Calculated properties

Formula	System	Theory	Remark	Result
clean Cu(100)	bis(ethylcyclopentadienyl)ruthenium adsorbed on a full inhibitor layer of butanethiol (bound by BuSH → C4H9S* + ½ H2; 5.9 per nm²), less one molecule per cell,, 1.01 nm² supercell, gas pressure 10 Pa	transition-state theory on optB88-vdW//r²SCAN+rVV10	not checked against measurements; crowded by its periodic images; the reference layer relaxed to a lower form; with estimated vibrations	log10(θ) at adsorption-desorption equilibrium for the intact molecule, 250 °C, reactions ignored -6.0
bare amorphous HfO2 substrate	reaction Ru(tmm)(CO)3 → Ru(tmm)(CO)2* + CO (Ru(tmm)(CO)3 = tricarbonyl(trimethylenemethane)ruthenium) at a full inhibitor layer of butanethiol (bound by BuSH → C4H9S* + H*; 0.8 per nm²), simulation cell cross-section 1.19 nm²	optB88-vdW//r²SCAN+rVV10	not checked against measurements; one patch of a glass that a learned potential made	energy change of reaction from isolated reactants to adsorbed products 0.09 eV; reaction energy including product desorption, relative to the separated reactants 0.55 eV
bare TiN(100)	reaction RuCpEt(CO)2 → Ru(C5H5)(CO)2* + Et* (RuCpEt(CO)2 = dicarbonyl(cyclopentadienyl)(ethyl)ruthenium) at a full inhibitor layer of bis(dimethylamino)dimethylsilane (bound by SiMe2(NMe2)2 → SiC4H12N* + C2H6N*; 1.1 per nm²), less one molecule per cell,, 1.78 nm² cell	optB88-vdW//r²SCAN+rVV10	not checked against measurements	energy change of reaction from isolated reactants to adsorbed products -1.87 eV
clean W(110)	reaction WF6 → WF5* + F* at a full inhibitor layer of acetylacetone (enol) (bound by Hacac → C5H7O2* + ½ H2; 2.7 per nm²), less one molecule per cell,, simulation cell cross-section 1.48 nm²	optB88-vdW//r²SCAN+rVV10	not checked against measurements; an unconfirmed saddle	ETS relative to the separated reactants -2.18 eV; transition-state energy relative to the adsorbed state 0.03 eV; ETS(inhibited) − ETS(uninhibited), each at its best site -0.53 eV
O-precovered Ru(0001) (θ = 0.25 ML, hcp hollows, 2×2 structure)	reaction O-[C3H9Si]* + Hf(NMe2)4 → O-Hf(NMe2)3* + [C3H9Si]NMe2 (Hf(NMe2)4 = tetrakis(dimethylamido)hafnium) at a full inhibitor layer of (dimethylamino)trimethylsilane (bound by SiMe3(NMe2) → SiC3H9* + C2H6N*; 1.1 per nm²), 1.76 nm² supercell, gas pressure 10 Pa	transition-state theory on rev-vdW-DF2//r²SCAN+rVV10	not checked against measurements; the separated products may be too high; with estimated vibrations	EA (Arrhenius) for volatile product desorption at 250 °C 1.28 eV; log10 of the rate coefficient for desorption of the gaseous product in s⁻¹ at 250 °C 7.5
NH2-terminated α-cristobalite SiO2(101) (4.9 NH2/nm²)	reaction N-H* + MoOCl4 → N-MoCl4(OH)*, simulation cell cross-section 1.63 nm²	r²SCAN+rVV10	this method missed its lab check on barriers; other bonds change too; the saddle may be that of another motion; the slab has a lower form; the surface is metastable, as it has a lower form	transition-state energy relative to the adsorbed state 1.51 eV; ETS relative to the separated reactants 0.23 eV
clean Mo(110)	reaction [C5H14NSi]* + Mo(MeCp)(CO)2(NO) → MeCp* + [C5H14NSi]Mo(CO)2(NO)* (Mo(MeCp)(CO)2(NO) = dicarbonyl(methylcyclopentadienyl)(nitrosyl)molybdenum) at a full inhibitor layer of (dimethylamino)trimethylsilane (bound by SiMe3(NMe2) → SiC5H14N* + ½ H2; 2.0 per nm²), 1.54 nm² supercell, gas pressure 10 Pa	transition-state theory on r²SCAN+rVV10	not checked against measurements; from a constrained structure, not a true saddle; with estimated vibrations	log10 of the rate constant from the adsorbed state in s⁻¹ at 250 °C -10.9
amorphous Al2O3 surface bearing 7.2 OH groups per nm²	reaction O-H* + SiHCl3 → O-SiCl3* + H2, simulation cell cross-section 1.11 nm²	rev-vdW-DF2//r²SCAN+rVV10	not checked against measurements; one patch of a glass that a learned potential made; other bonds change too; the slab has a lower form	energy change of reaction from isolated reactants to adsorbed products -1.24 eV